Simulation summary

Within HSE06, an isolated sheet of bismuth indium selenide (BiInSe3) (+0.75% in-plane biaxial strain) (remark: doubtful) is found to have an EA of 4.4 eV.